First-principles data

formula	space group	case	experimental value	functional	remark	result
Bi<sub>2</sub>In<sub>5</sub>P<sub>3</sub>	#119	-	-	DFT-PBE	doubtful	density of states within about 0.4 eV of the Fermi level 0.105 states/eV per atom
CrFeAs	P4/nmm	(001) surface, 11.7 Å film	-	DFT-PBE	doubtful	work function 3.83 eV
zinc-blende CdSe	-	(110) slab, 13.2 Å thick film	CdSe (phase not stated): ionisation energy 6.62 eV (single crystal, (110) face, 1x1 surface)	DFT-PBEsol	-	ionization potential 5.75 eV
Cs<sub>3</sub>KO<sub>6</sub>Pb<sub>2</sub>	#6	-	-	HSE03	doubtful: it includes the strain energy of another functional's geometry	energy of mixing from Cs2PbO3 and K2PbO3 in the Cmcm structure 4.176 meV/atom
LaNaO<sub>2</sub>	#166	(11-20) slab, 7.3 Å thick film	-	PBE+D3	doubtful: it includes the strain energy of another functional's geometry	surface energy 1.32 J/m2
L10 NiPt	-	(110) slab, 9.5 Å thick film	-	DFT (LDA)	-	magnetic moment 0.38 μB/atom
cubic AlSb	-	(110) slab, 8.7 Å thick film	electron affinity 3.65 eV (single crystal, (110) face, photoelectric threshold minus gap)	DFT-PBEsol	-	electron affinity 4.24 eV
Al<sub>2</sub>AsSb	#160	-	-	DFT-r2SCAN	-	computed band gap 0.90 eV
GaS	#187	two-dimensional crystal, 4 monolayers	-	HSE06@PBE	-	electron affinity 3.62 eV
AlGaP<sub>2</sub>	#156	(11-20) slab, 7.8 Å thick film	-	DFT-PBE	-	ionization potential 5.69 eV
MgO<sub>4</sub>SiZn	#74	-	-	PBE+D3	-	formation energy -2.42 eV/atom
CaCdS2O8	Amm2	(010) surface, 3.5 Å film	-	DFT-PBEsol	-	surface energy 0.34 J/m2